At the DFT (r2SCAN) level, PtTaTi2N (space group No. 123) shows a real permittivity ε′ at 633 nm of 3.4 and an imaginary relative permittivity (2nk) at 633 nm of 23.

At the DFT (r2SCAN) level, ScPd2Si2 (space group I4/mmm) shows a real permittivity ε′ at 633 nm of -2.6 and an imaginary relative permittivity (2nk) at 633 nm of 14.

At the DFT (r2SCAN) level, ScZrGa (space group I4mm) shows a real permittivity ε′ at 633 nm of -2.6 and an imaginary relative permittivity (2nk) at 633 nm of 20.

At the DFT (r2SCAN) level, Y4CPS2 (space group P2/m) shows a real permittivity ε′ at 633 nm of 7.7 and an imaginary relative permittivity (2nk) at 633 nm of 4.4.

At the r2SCAN+rVV10 level, TiTa2Se6 (space group C2/m) shows a real permittivity ε′ at 633 nm of 0.04 and an imaginary relative permittivity (2nk) at 633 nm of 5.3.

According to DFT (r2SCAN), RuCrVSi (space group No. 216) has a real permittivity ε′ at 633 nm of 26 and an imaginary relative permittivity (2nk) at 633 nm of 19.

According to DFT (r2SCAN), SnInRh4Mg2 (space group No. 123) has a real permittivity ε′ at 633 nm of 0.34 and an imaginary relative permittivity (2nk) at 633 nm of 19.

According to DFT (r2SCAN), Al3Au6La2 (space group No. 167) has a real permittivity ε′ at 633 nm of -2.8 and an imaginary relative permittivity (2nk) at 633 nm of 17.